Simulation summary

Task: estimate the DFT-PBE result for GeSi2O6 [C222] (under biaxial strain of +2.25% in the (001) plane).
Answer: volume 15.1 Å³/atom